Simulation summary

CrRbI3 [C2/m, #12], (100)-oriented surface, 20.4 Å film
functional: PBEsol+DMFT
long-time d-shell moment in the paramagnet (maximum over sites): 4.070 μB
instantaneous d-shell moment (maximum over sites): 4.135 μB

NbZr2, (100) thin film, about 8 Å thick, with Ta for the outermost Nb
functional: HSE06
work function φ: 3.23 eV